Calculated properties

AsGa2BN4 (space group No. 6) was studied in GW (G0W0@PBE), where its calculated VBM–CBM gap equals 0.97 eV.

InAs (space group No. 186) (in the unit cell of InSb) was studied in vdW-DF-C09 (remark: doubtful), where its C44 equals 16.92 GPa, its Poisson's ratio (Voigt–Reuss–Hill average) equals 0.090, its v_L (polycrystal) equals 3.082 km/s, its transverse elastic wave velocity in the polycrystal equals 2.068 km/s and its Debye temperature from elastic constants equals 205.0 K. In the lab, unstrained InAs (F-43m) shows a Poisson's ratio of 0.3, a longitudinal speed of sound of 4.28 km/s and a transverse speed of sound of 2.35 km/s. In the lab, unstrained InAs (sphalerite, F-43m) shows a Debye temperature of 249 K.

Within PET-OMat-S (machine-learned potential), LaCu2Si (space group No. 166) is found to have a V/N of 18.6 Å3/atom.

Rb5AgTe3 (space group No. 189) (2 GPa) was studied in r²SCAN, where its directional harmonic mean hole mass ⟨1/m_h*⟩⁻¹ equals 1.398 m₀.

Al3AsSb2 (space group No. 156) was studied in LDA, where its lowest q = 0 optical phonon frequency ν_opt (minus sign if imaginary) equals 48.30 cm⁻¹.

SnSi4Ge5 (space group No. 82) (uniaxial [001] strain of +0.8%) was studied in PET-OMat-S (machine-learned potential), where its energy relative to the unstrained structure equals 0.387 meV/atom and its uniaxial normal stress (compression negative) equals 0.688 GPa.

Within PBE, monoclinic ZrO2 (space group P21/c) (remark: doubtful: it includes the strain energy of another functional's geometry) is found to have a formation energy from the elements of -3.37 eV atom⁻¹. Experiment gives ZrO2 (P21/c) a formation enthalpy of -261.5 kcal/mol, or -3.78 eV/atom (monoclinic, 298 K).

V4InC3 (space group No. 194) was studied in PBEsol, where its electronic density of states near the Fermi level (within about 0.4 eV) equals 0.432 states/eV per atom.

Hg6ZnSeTe6 (space group R3m) (+1% biaxial strain in the (0001) plane) was studied in PBE, where its V/N equals 35.5 Å3/atom.

Within PBE, Ge2N2O (space group No. 44) (uniaxial [010] strain of +3%) is found to have a directional harmonic mean hole mass ⟨1/m_h*⟩⁻¹ of 1.363 m₀, an energy relative to the unstrained structure of 5.728 meV/atom and a uniaxial normal stress (compression negative) of 4.381 GPa.

Within PBE, a nanosheet of NiIBr (+2% in-plane biaxial strain) (remark: doubtful) is found to have an IP of 5.20 eV.

Ti2IrPtSi4 (space group No. 6) (uniaxial [010] strain of +1%) was studied in PET-MAD-S 1.6 (machine-learned potential), where its V/N equals 14.6 Å3/atom.

In2Si2O7 (space group C2/m) (on the lattice of In2Ge2O7) was studied in PBE0@PBE, where its calculated E_g^dir equals 4.397 eV.

Within CHGNet 0.3.0 (machine-learned potential), CuIn2GeO6 (space group P-6m2) (+2.4% biaxial strain in the (0001) plane) is found to have an energy relative to the unstrained structure of 7.492 meV/atom and a mean in-plane stress (negative in compression) of 4.030 GPa.

CoNi3Si4 (space group No. 26) (+2.4% biaxial strain in (001), no Poisson relaxation) was studied in PBEsol, where its electronic density of states near the Fermi level (within about 0.4 eV) equals 0.318 states/eV per atom, its energy relative to the unstrained structure equals 16.51 meV/atom and its mean in-plane stress (negative in compression) equals 8.778 GPa.

HfNiGeSi (space group No. 6) (-1.2% (001) biaxial strain) was studied in PBE, where its distance from silicon to the furthest atom in its first coordination sphere equals 2.414 Å and its out-of-plane strain ε_⊥ for the (001) orientation equals 1.142 %.